Calculated properties

LaSbO4 [No. 14], antisite Sb on the La sublattice, in the growth that favours it most by r2SCAN with HSE06 band edges (remark: further charges may be stable) → formation energy for EF in the middle of the band gap 0.65 eV
mullite-type Bi2Al4O9, Al-site Mg, site 4e at 0 0 0.26, in the growth that favours it most by r2SCAN with HSE06 band edges (remark: further charges may be stable) → formation energy for EF in the middle of the band gap 0.48 eV
La2Zr2O7 [No. 227], H interstitial, in the growth that favours it most by r2SCAN with HSE06 band edges (remark: further charges may be stable) → formation energy for EF in the middle of the band gap 0.84 eV
MgGaF5 [No. 20], F self-interstitial, in the growth that favours it most by r2SCAN with HSE06 band edges → formation energy for EF in the middle of the band gap 1.83 eV
BaAl2(P2O7)2 [No. 2], O-site Cl, site 2i at 0.07 0.68 0.26, in the growth that favours it most by r2SCAN with HSE06 band edges → formation energy for EF in the middle of the band gap 2.34 eV
Rb2GeS3 [No. 12], S-site Cl, site 4i at 0.39 0 0.59, in the growth that favours it most by r2SCAN+rVV10 with HSE06 band edges → formation energy for EF in the middle of the band gap 0.98 eV
ErMoO4Cl [No. 12], antisite O on the Cl sublattice, in the growth that favours it most by r2SCAN with HSE06 band edges → formation energy for EF in the middle of the band gap 2.14 eV
two-layer pseudowollastonite (CaSiO3), H interstitial, in the growth that favours it most by r2SCAN with HSE06 band edges → formation energy for EF in the middle of the band gap 1.07 eV